Q: What does LAK on r2SCAN geometries give for a Ga atom (bonded to 4 O at 1.81 to 1.88 Å) in amorphous indium-gallium oxide (1:1 In:Ga) (defect-free, melt-quenched sample 5) (remark: such values missed their lab check; a learned potential made the glass; the sign means little, as η is near 1)?
A: The ⁷¹Ga C_Q is 13.7 MHz.

Q: What does ωB97M-V/SMD//B3LYP-D4 give for V-O bond breaking by F⁻(aq) in V₂O₅ modeled as a VO(OH)₂-OVO(OH)₂ cluster (3 additional explicit waters, etchant concentration 1 mol/L, via initial coordination of the entering group to the metal) (remark: this method missed its lab check; the vibrations don't confirm a saddle; includes the metal's uptake of water; the metal may hold too few waters; forms with a further bridge, which can be much lower, were left out)?
A: The TS2 electronic energy (V-O bond breaks, vs. free reactants) is -75.4 kJ mol⁻¹.

Q: What does r2SCAN meta-GGA give for an O atom (bonded to 3 In and 1 Zn; 2.87 Å from the defect) at an O vacancy (charge +2; the missing O was bonded to 3 In and 1 Zn; nearest metals In at 2.5 Å, In at 2.6 Å, Zn at 2.7 Å, In at 2.9 Å and In at 3.4 Å) in In-Ga-Zn oxide (amorphous, 3:1:1 metal atomic ratio) (remark: not checked against measurements; a learned potential made the glass; without the cell's charged background, about 0.2 eV higher per unit of positive charge; with the core hole its sign may differ)?
A: The O 1s XPS binding energy shift (initial-state approximation) referenced to the mean of all O sites in the defect-free film is 0.47 eV and the defect-induced initial-state shift in the O 1s binding energy of the same atom is 0.51 eV.

Task: estimate the DFT (PBEsol) result for the band of the antisymmetric Si-N stretch of NH bonded to two Si (2 modes per cell) at the reacting site before the step N-H* + MoF6 → N-MoF5* + HF on β-Si₃N₄(0001) functionalized with NH₂ at 6.0/nm² and NH at 6.0/nm² (1.5 nm² surface cell) (remark: not checked against measurements; other bonds also changed, which the equation doesn't show; less sure, as it couples to atoms that were held).
Answer: out-of-plane IR intensity per cell 6.0 km/mol

Q: What does HSE06-D3(BJ)//r2SCAN+rVV10 give for the etch step (*Ge)Ge(OH)3 + H2O(g) + NH3(g) → *GeH + Ge(OH)4(g) + NH3(g) (H2O breaking the last Ge-Ge back bond, with NH3 as the proton's relay; once the site has reacted with 2 H2O) on slab of Ge(110) whose top-layer atoms are each capped with one H (cell area 1.36 nm²) (remark: not checked against measurements; may include the relief of strain in an etched pit)?
A: The reaction energy from separated reactants to separated products is -0.65 eV, the energy change on forming the adsorbed products from the separated reactants is -1.26 eV and the E(both gaseous products desorbed) − E(both adsorbed) is 0.61 eV.

Q: What does optB88-vdW on rev-vdW-DF2 geometries give for an ordered monolayer of the carboxylic acid C13H23F3O2 (R-COOH → RCOO* + ½ H2, R = 12,12,12-trifluorododecyl) on bare Ta(110) (4.35 molecules per nm², 1 per cell) (remark: not checked against measurements; noisy by about 0.05 eV)?
A: The Φ_bare is 4.99 eV.

Q: What does LAK on r2SCAN geometries give for an O atom (bonded to 1 In and 3 Zn; 3.18 Å from the defect) at an O vacancy with one H 2.5 Å away (charge -1; as H on metal; the missing O was bonded to 3 In; the metals nearest to the vacant site are In at 1.9 Å, In at 2.2 Å, In at 2.4 Å, In at 2.5 Å and Ga at 3.6 Å) in amorphous In-Ga-Zn oxide (In:Ga:Zn = 5:1:6) (remark: such values missed their lab check; a learned potential made the glass; it may ionize in a larger cell; metals trap two of the electrons, and in HSE06 such forms are almost never as stable as charge +1; includes a lasting rearrangement of the glass)?
A: The ¹⁷O quadrupolar coupling constant C_Q is -1.15 MHz.

Q: What does r2SCAN meta-GGA give for an interstitial hydrogen atom adjacent to chlorine incorporated on the sulfur sublattice in cubic SZn (orthorhombic C_2v center, charge q = 0)?
A: The average H–Zn bond length (2 bonds of the defect H, 64-site supercell, single k-point) is 1.696 Å, the average Cl–Zn bond length (2 bonds of the defect Cl, 64-site supercell, single k-point) is 2.354 Å and the net integrated spin magnetization is 0 Bohr magnetons.

Q: What does PBEsol on r2SCAN geometries give for vacancy-assisted manganese migration in CNTi₂ (I4₁/amd) (ordered compound, not a random alloy, X_Ti–V_Ti pair (X = migrating atom)) (remark: the same calculation in r2SCAN missed its lab check; diffusion in real samples may be far faster)?
A: The Ea for diffusion, equilibrium cv, vs. bulk Ti is 9.79 eV.

Q: What does r2SCAN meta-GGA give for Al on Hf's site next to Y on Zr's site in HfZrO4 (Pc) (polar orthorhombic phase, Hf and Zr in alternate (001) planes, charge -2)?
A: The q_Bader(O) for one atom 4.1 Å from the defect center is -1.36 e and the q_Bader(Zr) for one atom 4.6 Å from the defect center is 2.66 e.

Q: What does transition-state theory on PBEsol with r2SCAN+rVV10's prefactor give for a single Au adatom at a type-A step edge (square microfacet) of Mg(0001) (remark: the same calculation in r2SCAN+rVV10 missed its lab check on barriers; the adatom is metastable, as it's lower once it enters or rearranges the surface)?
A: The hopping rate per path for step descent at 25 °C is 2.5e+06 s⁻¹, the hopping rate per path for step descent at 100 °C is 3.7e+07 s⁻¹, the hopping rate per path for step descent at 250 °C is 7.9e+08 s⁻¹ and the hopping rate per path for step descent at 400 °C is 4.3e+09 s⁻¹.

Q: What does LC-ωPBE-D3(BJ)/SMD//B3LYP-D4 give for the aqueous cleavage of the Ga-O bond of Ga(OH)2(H2O)-OGa(OH)2(H2O) (a cluster model of Ga2O3) by acid hydrolysis with H3O⁺ (3 further explicit waters, etchant at 1 mol/L, hydrolysis) (remark: this method missed its lab check; the metal has fewer neighbors than in many solids, so may react far more easily than its film; the metal may hold too few waters; ωB97M-V's barriers on metals are below measured ones; forms with a further bridge, which can be much lower, were left out)?
A: The largest free energy barrier at 25 °C measured from the reactants or any preceding minimum is 36.0 kJ mol⁻¹ and the log10 of the Eyring rate constant per bond (s⁻¹) at 25 °C and 1 M etchant is 6.5.